Computed values

DFT (PBEsol) run on gamma′-TiCo3 finished: magnetic moment per atom = 0.60 Bohr magnetons per atom